Formula	System	Functional	Remark	Result
amorphous In-Ga-Zn oxide (In:Ga:Zn = 2:1:2)	14 O atoms (those within 4 Å of the defect) at an O vacancy holding one H (charge +1; as H on metal; the missing O was bonded to 3 In and 1 Ga; nearest metals Ga at 1.9 Å, In at 2.2 Å, In at 2.4 Å, In at 2.5 Å and Ga at 3.4 Å)	r²SCAN	not checked against measurements; a learned potential made the glass; without the cell's charged background, about 0.2 eV higher per unit of positive charge	mean initial-state O 1s binding-energy shift (relative to the same atoms without the defect) 0.16 eV
gaseous SiMe3(tBu)	name: (tert-butyl)trimethylsilane	binary-encounter-Bethe (BEB) theory on Hartree-Fock orbitals with an ωB97M-V threshold	not checked against measurements	total electron-impact ionization cross section at 10 eV 0.117 Å²; total electron-impact ionization cross section at 12 eV 0.539 Å²; total electron-impact ionization cross section at 15 eV 2.21 Å²; total electron-impact ionization cross section at 20 eV 7.43 Å²; total electron-impact ionization cross section at 30 eV 15.1 Å²; total electron-impact ionization cross section at 50 eV 21.3 Å²